First-principles data

decomposition of adsorbed IrF to Ir and F adatoms on Ir(211) precovered with 5.5 × 10¹⁴ H atoms/cm², lateral cell area: 1.09 nm²
functional: r2SCAN+rVV10//rev-vdW-DF2
remark: this method puts whole depositions too far uphill
surface reaction energy ΔE, each adsorbate in its own cell: 0.80 eV

CH₂CH₂OH* → CH₂CHOH* + H* on Mo(110)
functional: rev-vdW-DF2
remark: not checked against measurements
surface reaction energy ΔE, each adsorbate in its own cell: -0.50 eV

Si(100)-(2×1):H with one H per dimer atom, reaction Si-H* + SiH2I2 → Si-I* + SiH3I, slab cell with a surface area of 1.18 nm²
functional: ωB97M-V//r2SCAN+rVV10
remark: not checked against measurements
ΔE_rxn (separated reactants → adsorbed products): -0.62 eV
overall reaction energy, separated reactants to separated products: -0.29 eV
energy cost of desorbing the volatile by-product: 0.33 eV

the reaction CNC(CH3)(O)NC* → CH3C(O)NC* + CN* on Ni(111)
functional: r2SCAN+rVV10//rev-vdW-DF2
remark: not checked against measurements
surface reaction energy ΔE, each adsorbate in its own cell: -0.91 eV

the reaction SiCl(CH3)2* → Si(CH3)2* + Cl* on W(110)
functional: RPBE//rev-vdW-DF2
remark: not checked against measurements
surface reaction energy ΔE, each adsorbate in its own cell: -0.66 eV

HfO₂ with an amorphous structure, reaction Hf-O + HCl → Hf-Cl + H-O of one molecule with one Hf-O bond, local geometry of one bond selected for a low transition state: length 2.21 Å, Hf–O–Hf angles involving it 93° and 122°, 7 O nearest neighbours at the attacked Hf, 3 Hf at the leaving O
functional: PBE0-D3(BJ) on r2SCAN+rVV10 geometries
remark: the same calculation in r2SCAN+rVV10 missed its lab check on reaction energies; a learned potential made the glass; other bonds change too; the search is unsure in glasses with a metal; the molecule falls apart with no barrier; the attacked bond doesn't fully break; includes a lasting rearrangement of the glass
energy of reaction from the separated gas molecule and glass, negative when energetically favored: 0.64 eV

SiH₂CH₃(a) → CH₃(a) + SiH₂(a) at the Si-terminated Mo₅Si₃(110) surface
functional: rev-vdW-DF2
remark: not checked against measurements
surface reaction energy ΔE, each adsorbate in its own cell: 0.48 eV

amorphous InGaZnO₄ with 6.9×10¹⁴ OH/cm², reaction O-ZrCl3* + H2O → O-ZrCl2(OH)* + HCl (co-reactant's ligand exchange; following O-H* + ZrCl4 → O-ZrCl3* + HCl; the grafted Zr is bonded to one O and one OH of the surface), lateral cell area of 1.16 nm²
functional: r2SCAN+rVV10
remark: not checked against measurements; one patch of a glass that a learned potential made; other bonds change too; the reference surface relaxed to a lower form
reaction energy ΔE, separated reactants → separated products: 0.50 eV
reaction energy to the adsorbed product state, referenced to the separated reactants, before desorption: 0.11 eV
energy needed to release the adsorbed product into the gas phase: 0.38 eV

CHCCC* dissociation into CCC* and CH* on the Al-terminated θ-CuAl₂(001) surface
functional: rev-vdW-DF2
remark: not checked against measurements; the surface itself rearranges
surface reaction energy ΔE, each adsorbate in its own cell: 0.15 eV

surface reaction CH₃CH_ads → CH₂CH_ads + H_ads on CoAl(110), Al/Co termination
functional: r2SCAN+rVV10//rev-vdW-DF2
remark: not checked against measurements; the slab's lower magnetic state isn't used
surface reaction energy ΔE, each adsorbate in its own cell: -0.50 eV

formation of cyclo[CCH(O)CHCHCHCH]* and H* from cyclo[CCH(O)CHCHCHCH₂]* on the Rh(211) facet
functional: RPBE//rev-vdW-DF2
remark: not checked against measurements
surface reaction energy ΔE, each adsorbate in its own cell: -0.24 eV

bare ruthenium(0001), reaction Ru(EtCp)2 → C14H17Ru* + H* (by C-H scission; Ru(EtCp)2 = bis(ethylcyclopentadienyl)ruthenium) at a full inhibitor layer of chlorotrimethylsilane (bound by SiMe3Cl → SiC3H8Cl* + ½ H2; 1.9 per nm²), slab cell with a surface area of 1.57 nm²
functional: r2SCAN+rVV10
remark: not checked against measurements; other bonds change too; the inhibitors move aside, over an unknown barrier
ΔE_rxn (separated reactants → adsorbed products): -1.91 eV

bare TiN(100), reaction [C2H6N]* + Ru(PhEt)(Et-chd) → [C2H6N]Ru(PhEt)* + Et-chd (Ru(PhEt)(Et-chd) = (1-ethyl-1,4-cyclohexadiene)(ethylbenzene)ruthenium) at a full inhibitor layer of bis(dimethylamino)dimethylsilane (bound by SiMe2(NMe2)2 → SiC4H12N* + C2H6N*; 1.1 per nm²), less one molecule per cell,, 1.78 nm² cell
functional: r2SCAN+rVV10
remark: not checked against measurements
overall reaction energy, separated reactants to separated products: -0.21 eV

formation of MoN* and I* from MoNI* on the Mo/N-terminated β-Mo₂N(001) slab
functional: RPBE//rev-vdW-DF2
remark: this method puts whole depositions too far uphill
surface reaction energy ΔE, each adsorbate in its own cell: 0.45 eV

methylated amorphous SiO₂ with 2.8 Si-CH₃/nm² and 1.4 OH/nm² (model of SiOCH), reaction O-H* + AlMe3 → O-AlMe2* + CH4 (AlMe3 = trimethylaluminium), slab cell with a surface area of 1.45 nm²
functional: HSE06-D3(BJ)//r2SCAN+rVV10
remark: not checked against measurements; one patch of a glass that a learned potential made; the slab may have a lower form
ΔE_rxn (separated reactants → adsorbed products): -2.31 eV
overall reaction energy, separated reactants to separated products: -2.14 eV
energy cost of desorbing the volatile by-product: 0.17 eV

reaction Co(tmeda)Cl2* → CoCl2* + tmeda* on Co(0001), tmeda: tetramethylethylenediamine
functional: r2SCAN+rVV10//rev-vdW-DF2
remark: this method puts whole depositions too far uphill; a bond is so stretched that an adsorbate may be little more than its pieces
surface reaction energy ΔE, each adsorbate in its own cell: 0.80 eV

CHCHCHCCH* → CHCCHCHC* + H* on Cu(111)
functional: RPBE//rev-vdW-DF2
remark: not checked against measurements
surface reaction energy ΔE, each adsorbate in its own cell: 0.52 eV

reaction RhCp(CO)2* → RhCp(CO)* + CO* on Si-terminated MnP-type RhSi(011) (axes b < a < c)
functional: rev-vdW-DF2
remark: this method puts whole depositions too far uphill
surface reaction energy ΔE, each adsorbate in its own cell: -0.68 eV

(110) NiAl with 6.5 Cl nm⁻² on its terrace, etch step *NiCl + *Cl → NiCl2(g) (the Ni is an adatom, and takes Cl from the terrace), A = 0.92 nm² per surface cell
functional: RPBE//r2SCAN+rVV10
remark: not checked against measurements; the open-shell product is less sure
E_rxn to the isolated products: 1.48 eV

the reaction Al(C2H5)(MeCp)* → Al(MeCp)* + C2H5* on Al/Sc-terminated Al3Sc(111)
functional: optB88-vdW//rev-vdW-DF2
remark: this method puts whole depositions too far uphill
surface reaction energy ΔE, each adsorbate in its own cell: -0.03 eV

the reaction Si2H6* → 2 SiH3* on Si-terminated C54-TiSi2(111) precovered with 8.8 Si per nm², 1.36 nm² cell
functional: r2SCAN+rVV10//rev-vdW-DF2
remark: not checked against measurements
surface reaction energy ΔE, each adsorbate in its own cell: -1.05 eV

reaction Co(Cp)* → Co* + (Cp)* on Co/Si-terminated CoSi(100)
functional: r2SCAN+rVV10//rev-vdW-DF2
remark: this method puts whole depositions too far uphill; the energy of spin polarization is rev-vdW-DF2's; the slab's lower magnetic state isn't used
surface reaction energy ΔE, each adsorbate in its own cell: 1.93 eV

formation of surface-bound ethylcyclopentadienyl and SiH₃ from adsorbed cyclo[C(CH₂CH₃)(SiH₃)CHCHCHCH] on the mixed Ni–Si termination of NiSi(111)
functional: r2SCAN+rVV10//rev-vdW-DF2
remark: not checked against measurements
surface reaction energy ΔE, each adsorbate in its own cell: -1.27 eV

Si₄O₅N₂ with an amorphous structure, reaction Si-O + HF → Si-F + H-O of one molecule with one Si-O bond, scission of a representative 1.62 Å bond, with 4 O around the attacked silicon and 2 Si subtending 131° at the leaving oxygen
functional: PBE0-D3(BJ) on r2SCAN+rVV10 geometries
remark: the same calculation in r2SCAN+rVV10 missed its lab check on reaction energies; a learned potential made the glass
energy of reaction from the separated gas molecule and glass, negative when energetically favored: 0.28 eV

breakup of surface-bound P2 into 2 adsorbed P on Al₃Ta(110) terminated by Al
functional: rev-vdW-DF2
remark: not checked against measurements
surface reaction energy ΔE, each adsorbate in its own cell: 0.24 eV

decomposition of adsorbed HBr to Br and H adatoms on the Si-terminated (101̄1) face of hexagonal-phase MoSi₂
functional: optB88-vdW//rev-vdW-DF2
remark: not checked against measurements; the surface itself rearranges
surface reaction energy ΔE, each adsorbate in its own cell: -1.60 eV

Al(CH₃)F₂_ad → Al(CH₃)F_ad + F_ad on Al-terminated γ-TiAl (110)
functional: r2SCAN+rVV10//rev-vdW-DF2
remark: this method puts whole depositions too far uphill; the slab's lower magnetic state isn't used
surface reaction energy ΔE, each adsorbate in its own cell: 0.51 eV

amorphous TiO₂ with 4.1 OH per 100 Å² of surface, reaction O-[C5H13O2Si]* + MoO2Cl2 → O-MoOCl2(O[C5H13O2Si])* at a full inhibitor layer of trimethoxy(propyl)silane (bound by Si(nPr)(OMe)3 + H* → SiC5H13O2* + CH4O; 2.0 per nm²), less one molecule per cell,, slab cell with a surface area of 1.46 nm²
functional: optB88-vdW//r2SCAN+rVV10
remark: not checked against measurements; one patch of a glass that a learned potential made; other bonds change too
ΔE_rxn (separated reactants → adsorbed products): -0.74 eV

reaction CH3C(CH2)C(CH3)CH3* → dmbd* + H* on Ru/Si-terminated CsCl-type RuSi(110), dmbd: 2,3-dimethylbutadiene
functional: RPBE//rev-vdW-DF2
remark: not checked against measurements
surface reaction energy ΔE, each adsorbate in its own cell: 0.11 eV

surface reaction cyclo[CH(SiCl₃)CHCHCHCH](ads) → cyclo[CH(SiCl₂)CHCHCHCH](ads) + Cl(ads) on IrSi(011) (Si termination, b < a < c setting)
functional: r2SCAN+rVV10//rev-vdW-DF2
remark: not checked against measurements
surface reaction energy ΔE, each adsorbate in its own cell: -1.88 eV

surface reaction WCl₆_ads + H_ads → WCl₅_ads + HCl_ads on Si-terminated tetragonal WSi₂(112)
functional: optB88-vdW//rev-vdW-DF2
remark: this method puts whole depositions too far uphill
surface reaction energy ΔE, each adsorbate in its own cell: 0.42 eV

the reaction CH2N* → CH2* + N* on Al/Ir-terminated IrAl(110)
functional: optB88-vdW//rev-vdW-DF2
remark: not checked against measurements
surface reaction energy ΔE, each adsorbate in its own cell: 0.82 eV